* Fe2Hf3Se4Ti3Zr6 in P31m, trigonal, P = 3 GPa: r2SCAN+rVV10 density of states within about 0.4 eV of the Fermi level 0.700 states/eV per atom
* tin titanium platinum selenide (SnTiPtSe6) in P-31c, trigonal: rev-vdW-DF2 density of states within about 0.4 eV of the Fermi level 0.411 states/eV per atom, energy relative to the P312 order -4.689 meV/atom
* TaTiNbW4Cr in R-3m, R-3m order with 100% unlike pairs: DFT (LDA) density of states within about 0.4 eV of the Fermi level 0.866 states/eV per atom
* copper gold telluride (Cu3AuTe2) in I4_132, cubic: WC density of states within about 0.4 eV of the Fermi level 0.241 states/eV per atom